First-principles data

crystal & space group & case & method & remark & result \\
\hline
beta-silicon nitride & - & (H$_{\mathrm{i}}$–O$_{\mathrm{i}}$) defect complex, spin state with total moment 1 μB for defect charge -2 and 0 μB for defect charge -3, metastable form of the defect at charge -2 & HSE06 & one charge is never the lowest (negative U); the pair isn't bound at some charges & total mass-weighted distortion ΔQ (-2/-3) 1.71 amu^½ Å; largest atomic displacement between the -2 and -3 charge states 0.35 Å \\
Si (silicon) & - & (Au$_{\mathrm{Si}}$–Te$_{\mathrm{Si}}$) defect complex, net magnetization 1 μB (q = 0), 0 μB (q = -1) & r2SCAN & - & total mass-weighted distortion ΔQ (0/-1) 2.23 amu^½ Å; largest atomic displacement between the 0 and -1 charge states 0.11 Å \\
monoclinic hafnia & No. 14 & Pb$_{\mathrm{Hf}}$, net magnetization 1 μB (q = -1), 0 μB (q = -2) & DD-r2SCAN & one charge is never the lowest (negative U) & total mass-weighted distortion ΔQ (-1/-2) 1.76 amu^½ Å; largest atomic displacement between the -1 and -2 charge states 0.15 Å \\
4H-SiC & P63mc & Ni on Si's site, on the hexagonal site of Si, net spin 2 μB at charge 0 and 3 μB at charge -1 & r2SCAN & - & total mass-weighted distortion ΔQ (0/-1) 0.65 amu^½ Å; largest atomic displacement between the 0 and -1 charge states 0.05 Å \\
α-quartz silicon dioxide & No. 154 & (Ga$_{\mathrm{Si}}$–H$_{\mathrm{i}}$) defect complex, spin state with total moment 1 μB for defect charge -1 and 0 μB for defect charge -2, metastable form of the defect at charge -1 & HISS & one charge is never the lowest (negative U); the pair isn't bound at some charges & total mass-weighted distortion ΔQ (-1/-2) 4.43 amu^½ Å; largest atomic displacement between the -1 and -2 charge states 0.68 Å \\
GaN (gallium(III) nitride) & - & (Cd$_{\mathrm{Ga}}$–v$_{\mathrm{N}}$) defect complex, net magnetization 0 μB (q = +2), 1 μB (q = +1) & r2SCAN & one charge is never the lowest (negative U) & total mass-weighted distortion ΔQ (+2/+1) 4.61 amu^½ Å; largest atomic displacement between the +2 and +1 charge states 0.31 Å \\
IGZO (InGaZnO4) & P2/m, monoclinic & Tc-on-Ga substitution, ordered-cation model, N↑ − N↓ equivalent to 2 μB at q = +2 and 3 μB at q = +1 & HSE06 & - & total mass-weighted distortion ΔQ (+2/+1) 2.94 amu^½ Å; largest atomic displacement between the +2 and +1 charge states 0.19 Å \\
bixbyite In2O3 & Ia-3 & vanadium (V, which isn't a vacancy) on In's site, on the In site with 6 O neighbours at a mean 2.19 Å, net spin 0 μB at charge +2 and 1 μB at charge +1 & HSE06 & - & total mass-weighted distortion ΔQ (+2/+1) 2.46 amu^½ Å; largest atomic displacement between the +2 and +1 charge states 0.13 Å \\
wurtzite AlN & P63mc & Si on N's site, net spin 1 μB at charge +4 and 2 μB at charge +3 & HSE06 & it has rearranged away from the named sites; one charge is never the lowest (negative U); an unsure charge correction & total mass-weighted distortion ΔQ (+4/+3) 4.66 amu^½ Å; largest atomic displacement between the +4 and +3 charge states 0.71 Å \\
β-Ga2O3 & C2/m & Te on O's site, on the O site with 3 Ga neighbours at a mean 1.91 Å, net spin 1 μB at charge +3 and 0 μB at charge +2 & r2SCAN & one charge is never the lowest (negative U) & total mass-weighted distortion ΔQ (+3/+2) 4.17 amu^½ Å; largest atomic displacement between the +3 and +2 charge states 0.33 Å \\
ordered Hf$_{0.5}$Zr$_{0.5}$O$_{2}$ & No. 7 & Pt$_{\mathrm{Hf}}$, net magnetization 1 μB (q = -5), 0 μB (q = -6) & DD-r2SCAN & it has rearranged away from the named sites; one charge is never the lowest (negative U); an unsure charge correction & total mass-weighted distortion ΔQ (-5/-6) 3.51 amu^½ Å; largest atomic displacement between the -5 and -6 charge states 0.18 Å \\
V_O defect in the interface region of HfO$_{2}$ on Si(001) & - & Si(001)/a-HfO$_{2}$, lower interface (#2), 6.6 Å into the HfO$_{2}$, bonded to 3 Hf & HSE06 & one site in one model; one charge is only metastable; a lower structure may be missing; this method missed its lab check; includes rebonding & mass-weighted distortion ΔQ (+2/+1) 17.5 amu^½ Å \\
oxygen vacancy near the a-HfO$_{2}$/a-InGaZnO$_{4}$ interface & - & 0.0 Å from interface 1 in a-HfO$_{2}$, coordinated by 2 Hf, 1 In and 1 Zn & HSE06 & one site in one model; one charge is only metastable; includes a wider rearrangement of the stack; not converged with the cell's size; a lower structure may be missing; this method missed its lab check; includes rebonding & mass-weighted distortion ΔQ (+2/0) 25.4 amu^½ Å \\
interstitial O near the interface of amorphous Al2O3 on amorphous InGaZnO4 & - & 2.3 Å into the amorphous Al2O3 from interface 1, bonded to 1 Al + 1 In + 1 O at charge +1, bonded to 2 Al + 1 In at charge -2 & HSE06 & one site in one model; a metastable level; the glass itself may hold the carrier; includes a wider rearrangement of the stack; the defect moves or rebonds away from this site; not converged with the cell's size; this method missed its lab check; includes rebonding & mass-weighted distortion ΔQ (0/-1) 5.8 amu^½ Å \\
Si dangling bond back-bonded to three O atoms near the interface of SiO$_{2}$ on Si$_{0.75}$Ge$_{0.25}$(110) strained to Si & - & distance from interface 2 into the amorphous SiO$_{2}$: 4.3 Å & HSE06 & one site in one model; this method missed its lab check; includes rebonding & mass-weighted distortion ΔQ (+1/0) 13.9 amu^½ Å \\
hydrogen at an interstitial site near the junction of monoclinic-phase HfO$_{2}$(001) and amorphous SiO$_{2}$ & - & 6.3 Å inside a-SiO$_{2}$ from interface 1, coordinated by 1 O (q = +1) or 1 Si (q = -1) & HSE06 & one site in one model; its depth differs with its charge; this method missed its lab check; includes rebonding & mass-weighted distortion ΔQ (+1/-1) 9.6 amu^½ Å \\
oxygen vacancy near the a-SiO$_{2}$/a-InGaZnO$_{4}$ interface & - & d = 2.2 Å from interface 2 into a-InGaZnO$_{4}$, first shell 1 Ga / 2 Zn & HSE06 & one site in one model; one charge is only metastable; the glass itself may hold the carrier; the defect moves or rebonds away from this site; not converged with the cell's size; an unsure charge correction; a lower structure may be missing; this method missed its lab check; includes rebonding & mass-weighted distortion ΔQ (+2/0) 34.0 amu^½ Å \\
Ge (germanium) & - & Cr$_{\mathrm{Ge}}$, net magnetization 3 μB (q = -1), 4 μB (q = -2) & HISS & this level is far from its measurements & total mass-weighted distortion ΔQ (-1/-2) 2.91 amu^½ Å; largest atomic displacement between the -1 and -2 charge states 0.15 Å \\
α-aluminum oxide & No. 167 & Sb$_{\mathrm{Al}}$, net magnetization 1 μB (q = -1), 0 μB (q = -2) & DD-r2SCAN & - & total mass-weighted distortion ΔQ (-1/-2) 2.65 amu^½ Å; largest atomic displacement between the -1 and -2 charge states 0.31 Å \\
interstitial-type H defect near the boundary of non-crystalline ZrO$_{2}$ on non-crystalline Al$_{2}$O$_{3}$ & - & 2.2 Å inside a-Al$_{2}$O$_{3}$ from interface 1, coordinated by 1 O (q = +1) or 1 Al (q = -1) & HSE06 & one site in one model; this method missed its lab check; includes rebonding & mass-weighted distortion ΔQ (+1/-1) 17.5 amu^½ Å \\
interstitial H near the interface of ZrO$_{2}$/SiO$_{2}$ on Si(001) & - & 1.0 Å into the Si from interface 1, the upper (001) face of Si against SiO2, bonded to 2 Si at charge +1, bonded to 1 Zr at charge -1 & HSE06 & one site in one model; its depth differs with its charge; this method missed its lab check; includes rebonding & mass-weighted distortion ΔQ (+1/-1) 10.2 amu^½ Å \\
InP (indium(III) phosphide) & - & v$_{\mathrm{P}}$, net magnetization 0 μB (q = +1), 1 μB (q = 0) & r2SCAN & one charge is never the lowest (negative U) & total mass-weighted distortion ΔQ (+1/0) 11.00 amu^½ Å; largest atomic displacement between the +1 and 0 charge states 0.67 Å \\